When monoclinic Gd3RbK2S6 (#12) is calculated with SevenNet-l3i5 (machine-learned potential), the Voigt–Reuss–Hill shear modulus is 24.09 GPa, the Young's modulus E in the Hill approximation is 60.57 GPa, the Voigt-Reuss-Hill Poisson ratio ν<sub>VRH</sub> is 0.257, the polycrystalline P-wave velocity is 4.200 km/s, the aggregate shear-wave velocity V<sub>S</sub> is 2.401 km/s and the θ<sub>D</sub>^el is 263.4 K.
We ran PET-OMat-S (machine-learned potential) on La<sub>2</sub>Au (R-3m, rhombohedral) (remark: without LO-TO splitting) and found that its highest Γ-point phonon frequency is 106 cm⁻¹.
We ran MACE-MPA-0 (machine-learned potential) on PtBiTe (Pmn2<sub>1</sub>, orthorhombic) and found that its bulk elastic modulus is 82 GPa.
When SrPdCd (P-6m2) is calculated with PBEsol, the C<sub>33</sub> is 43.45 GPa, the C<sub>44</sub> is 21.68 GPa, the free-carrier plasma energy averaged over all directions is 5.018 eV, the basal-plane Drude plasma energy ħω_p is 5.476 eV, the intraband plasma frequency ω<sub>p</sub> (E ∥ c) is 3.944 eV and the ρ<sub>0λ</sub> averaged over transport directions is 15.84 10⁻¹⁶ Ω m².
When MgY<sub>3</sub>N (Pm-3m, cubic) (-3% biaxial strain in the (001) plane) is calculated with PET-OMAD-S (machine-learned potential), the strain energy is 20.70 meV/atom and the direction-averaged in-plane stress σ<sub>ip</sub> (positive for tension) is -5.358 GPa.
We ran HSE06 on Cs3RbAs4H4 (P1) (at 2 GPa) and found that its maximum first-shell bond length around cesium is 3.099 Å and its volume strain ε<sub>V</sub> is -15.43 %.
When ZrRu2Sb (P4/mmm) is calculated with PBEsol (remark: without LO-TO splitting), the highest Γ-point phonon frequency is 215 cm⁻¹.
We ran PBE0 on Ca2ZnO3 (Cmc21) and found that its calculated smallest direct gap is 4.967 eV.
When RuCoNiAl<sub>3</sub> (P4mm, tetragonal) is calculated with r²SCAN, the intrinsic resistivity at 300 K is 9.0 uOhm cm.
We ran r²SCAN on SrTiP2O8 (P-3) and found that its calculated smallest direct gap is 3.284 eV.
We ran SOGGA on MgAl<sub>2</sub>Se<sub>4</sub> (I-4, tetragonal) and found that its calculated smallest direct gap is 2.660 eV.
We ran PBEsol on Ta<sub>2</sub>Nb<sub>4</sub>CN<sub>2</sub> (C2, monoclinic) and found that its D(E) averaged from about 0.2 eV below to about 0.2 eV above E<sub>F</sub> is 0.322 states/eV per atom, its Voigt–Reuss–Hill shear modulus is 149.1 GPa, its Young's modulus E in the Hill approximation is 380.0 GPa, its Voigt-Reuss-Hill Poisson ratio ν<sub>VRH</sub> is 0.274, its polycrystalline P-wave velocity is 6.684 km/s and its aggregate shear-wave velocity V<sub>S</sub> is 3.728 km/s.
When Ni<sub>5</sub>Si (Cmmm, orthorhombic) is calculated with HSE06 (remark: doubtful), the formation energy is -0.29 eV atom⁻¹.
When V<sub>3</sub>Ta<sub>2</sub>MoC<sub>6</sub> (P4mm, tetragonal) is calculated with SevenNet-0 (machine-learned potential) (remark: without LO-TO splitting), the highest Γ-point phonon frequency is 624 cm⁻¹.
When BaAgAl3 (I4mm) is calculated with PBEsol, the intrinsic resistivity at 300 K is 22.4 uOhm cm.
When Cr3Si (Fm-3m) (+0.8% uniaxial strain along [001]) is calculated with r²SCAN (remark: doubtful), the net magnetization is 0.50 μB per atom.